First-principles data

Task: estimate the r²SCAN result for 4H-zinc sulphide (+1.5% biaxial strain in the (0001) plane, other dimensions held).
Answer: electron effective mass 0.19 m₀
When unstrained ZnS (phase not stated) is measured, the electron mass is 0.28 m_e (300 K).

Task: estimate the GGA-PBEsol result for tetragonal lanthanum niobate (P-4m2) (remark: doubtful).
Answer: electron effective mass 0.65 m₀

Q: What does PBEsol+D3(BJ) give for monoclinic CaMgCd2Cl8 (P2/m) (+3.38% shear strain between [010] and [100])?
A: The electron effective mass is 0.45 m₀.

Task: estimate the LDA result for tetragonal ordered ZnS0.5Te0.5 (P-4m2).
Answer: electron effective mass 0.09 m₀

Task: estimate the GGA-PBEsol result for a freestanding sheet of Sc2Se2Te (+3.6% biaxial strain in its plane).
Answer: electron effective mass 0.93 m₀

Q: What does GGA-PBE give for HfSiC2 (P63mc)?
A: The electron effective mass is 0.52 m₀.

Task: estimate the PBE+D3(BJ) result for tetragonal Li2CdSiSe4 (I-4).
Answer: electron effective mass 0.26 m₀

Task: estimate the GLLB-SC result for monoclinic ordered In0.5Ga0.25Al0.25N (Pm) (+1% uniaxial strain along [010]).
Answer: electron effective mass 0.15 m₀

Q: What does mBJ give for monoclinic HgZn5Se6 (Pm) (-1% biaxial strain in the (001) plane)?
A: The electron effective mass is 0.18 m₀.

Task: estimate the GGA-PBEsol result for tetragonal Li5AgO2S (P4/mmm).
Answer: electron effective mass 0.75 m₀

Task: estimate the GGA-PBE result for Zn2SeTe (Pm).
Answer: electron effective mass 0.10 m₀

Q: What does GGA-PBEsol give for monoclinic LiBi2NbO6 (Pm) (+3% biaxial strain in the (010) plane) (remark: doubtful)?
A: The electron effective mass is 1.07 m₀.